Simulation summary

1. the gas-phase ion-pair formation e⁻ + SiF3(OSiMe3) → SiF3⁻ + OSiMe3⁺ (rearranged) + e⁻: ωB97M-V//ωB97X-D3(BJ) (remark: not checked against measurements) thermochemical threshold energy at 0 K 9.70 eV
2. gas-phase dissociative electron attachment e⁻ + SiMe3(OCH2CF3) → SiMe3⁻ + OCH2CF3: ωB97M-V//ωB97X-D3(BJ) (remark: not checked against measurements) thermochemical threshold energy at 0 K 4.28 eV
3. dissociative (e,2e) reaction of gas-phase VH4 leading to neutral VH3 and the H⁺ ion: r²SCAN-D4//ωB97X-D3(BJ) (remark: not checked against measurements) thermochemical threshold energy at 0 K 15.40 eV
4. the gas-phase dissociative ionization e⁻ + RhCp(C4H6) → Rh(C4H6)⁺ + Cp + 2 e⁻, ligand: butadiene: PBE0-D3(BJ)//ωB97X-D3(BJ) (remark: not checked against measurements) thermochemical threshold energy at 0 K 10.52 eV
5. gas-phase dissociative electron attachment e⁻ + AgMe → Ag + CH3⁻: B2GP-PLYP-D3(BJ)//ωB97X-D3(BJ) (remark: not checked against measurements) thermochemical threshold energy at 0 K 1.83 eV
6. gas-phase dissociative electron attachment e⁻ + GaBr3(SMe2) → GaBr3⁻ + Me2S: PBE0-D3(BJ)//ωB97X-D3(BJ) (remark: not checked against measurements) thermochemical threshold energy at 0 K -0.89 eV
7. gas-phase DI channel e⁻ + GaHI → 2e⁻ + GaH⁺ + I: ωB97M-V//ωB97X-D3(BJ) (remark: not checked against measurements) thermochemical threshold energy at 0 K 10.02 eV
8. Cl⁺ + Sc + 2e⁻ channel in the electron ionization of gas-phase ScCl: CCSD(T)//ωB97X-D3(BJ) (remark: not checked against measurements; a ground state's spin is unsure) thermochemical threshold energy at 0 K 17.44 eV
9. gas-phase dissociative ionization e⁻ + Fe(C2Me2)(CO)3 → Fe(CO)3⁺ + MeC≡CMe + 2 e⁻, C2Me2: 2-butyne: PBE0-D3(BJ)//ωB97X-D3(BJ) (remark: not checked against measurements) thermochemical threshold energy at 0 K 8.77 eV
10. the gas-phase dissociative ionization e⁻ + RuCl3 → RuCl2 + Cl⁺ + 2 e⁻: ωB97M-V//ωB97X-D3(BJ) (remark: not checked against measurements) thermochemical threshold energy at 0 K 15.28 eV
11. the gas-phase dissociative electron attachment e⁻ + AlH2(OtBu) → AlH(OtBu)⁻ + H: CCSD(T)//ωB97X-D3(BJ) (remark: not checked against measurements) thermochemical threshold energy at 0 K 2.39 eV
12. the gas-phase dissociative ionization e⁻ + SF4Br → SF3Br⁺ + F + 2 e⁻: r²SCAN-D4//ωB97X-D3(BJ) (remark: not checked against measurements; a species has a lower, rearranged form; the neutral has a lower form) thermochemical threshold energy at 0 K 11.66 eV
13. the gas-phase dissociative ionization e⁻ + Hf(NHMe)(OMe)3 → Hf(OMe)3⁺ + NHMe + 2 e⁻: ωB97M-V//ωB97X-D3(BJ) (remark: not checked against measurements) thermochemical threshold energy at 0 K 10.12 eV
14. gas-phase dissociative electron attachment e⁻ + SnF4(NHMe2) → SnF3(NHMe2)⁻ (as loosely held pieces) + F: ωB97M-V//ωB97X-D3(BJ) (remark: not checked against measurements) thermochemical threshold energy at 0 K 1.41 eV
15. gas-phase dissociative ionization e⁻ + RuCpCl(CO)2 → RuCl(CO)2 + Cp⁺ + 2 e⁻: ωB97M-V//ωB97X-D3(BJ) (remark: not checked against measurements) thermochemical threshold energy at 0 K 11.82 eV
16. dissociative (e,2e) reaction of gas-phase SiHF2Br leading to neutral SiF2Br and the H⁺ ion: r²SCAN-D4//ωB97X-D3(BJ) (remark: not checked against measurements) thermochemical threshold energy at 0 K 17.45 eV
17. gas-phase dissociative electron attachment e⁻ + MeCp → C6H6⁻ (SMILES CC1=CC=C[C]1) + H, parent molecule: methylcyclopentadienyl radical: CCSD(T)//ωB97X-D3(BJ) (remark: not checked against measurements) thermochemical threshold energy at 0 K 3.20 eV
18. electron-attachment-induced cleavage of vapor-phase VOBr3 into neutral VOBr2 and the atomic bromine anion: r²SCAN-D4//ωB97X-D3(BJ) (remark: not checked against measurements) thermochemical threshold energy at 0 K -0.25 eV
19. electron-attachment-induced cleavage of vapor-phase CrO2H2 into neutral Cr(O)H2 and the atomic oxygen anion: B2GP-PLYP-D3(BJ)//ωB97X-D3(BJ) (remark: not checked against measurements; the double hybrid and the other functionals disagree; spin-contaminated) thermochemical threshold energy at 0 K 4.80 eV
20. the gas-phase dissociative electron attachment e⁻ + SeO3 → SeO2 + O⁻: CCSD(T)//ωB97X-D3(BJ) (remark: not checked against measurements) thermochemical threshold energy at 0 K 0.66 eV
21. gas-phase dissociative electron attachment e⁻ + SnMe(NH2)2 → SnMe(NH2)⁻ + NH2: PBE0-D3(BJ)//ωB97X-D3(BJ) (remark: not checked against measurements) thermochemical threshold energy at 0 K 1.24 eV
22. gas-phase DI channel e⁻ + RuCl4 → 2e⁻ + RuCl3⁺ + Cl: ωB97M-V//ωB97X-D3(BJ) (remark: not checked against measurements; a ground state's spin is unsure) thermochemical threshold energy at 0 K 12.09 eV
23. the gas-phase dissociative ionization e⁻ + SnCl2Br → SnClBr + Cl⁺ + 2 e⁻: PBE0-D3(BJ)//ωB97X-D3(BJ) (remark: not checked against measurements) thermochemical threshold energy at 0 K 14.94 eV
24. gas-phase DI channel e⁻ + GeF2Cl → 2e⁻ + GeF2⁺ + Cl: CCSD(T)//ωB97X-D3(BJ) (remark: not checked against measurements) thermochemical threshold energy at 0 K 13.16 eV
25. gas-phase DI channel e⁻ + TiF3(OH) → 2e⁻ + TiF2(OH)⁺ + F: CCSD(T)//ωB97X-D3(BJ) (remark: not checked against measurements) thermochemical threshold energy at 0 K 14.42 eV
26. dissociative (e,2e) reaction of gas-phase CdI2 leading to neutral CdI and the I⁺ ion: PBE0-D3(BJ)//ωB97X-D3(BJ) (remark: not checked against measurements) thermochemical threshold energy at 0 K 13.23 eV
27. the gas-phase dissociative ionization e⁻ + CH2FCH=CH2 → CH2FCHCH + H⁺ + 2 e⁻, parent molecule: 3-fluoropropene: r²SCAN-D4//ωB97X-D3(BJ) thermochemical threshold energy at 0 K 18.14 eV
28. electron-attachment-induced OH loss from gas-phase NbO(OH)3 giving NbO(OH)2⁻: CCSD(T)//ωB97X-D3(BJ) (remark: not checked against measurements) thermochemical threshold energy at 0 K 4.07 eV
29. the gas-phase dissociative ionization e⁻ + GeH3(OSiMe3) → GeH2(OSiMe3)⁺ + H + 2 e⁻: PBE0-D3(BJ)//ωB97X-D3(BJ) (remark: not checked against measurements) thermochemical threshold energy at 0 K 10.41 eV
30. gas-phase dissociative electron attachment e⁻ + SnCl2(NEt2) → SnCl2 + NEt2⁻: r²SCAN-D4//ωB97X-D3(BJ) (remark: not checked against measurements) thermochemical threshold energy at 0 K 0.48 eV
31. gas-phase ion-pair formation e⁻ + GeH2(OH) → GeH2⁺ (as loosely held pieces) + OH⁻ + e⁻: B2GP-PLYP-D3(BJ)//ωB97X-D3(BJ) (remark: not checked against measurements) thermochemical threshold energy at 0 K 10.20 eV
32. gas-phase DI channel e⁻ + C2H6 → 2e⁻ + C2H5⁺ + H, parent molecule: ethane: ωB97M-V//ωB97X-D3(BJ) thermochemical threshold energy at 0 K 12.26 eV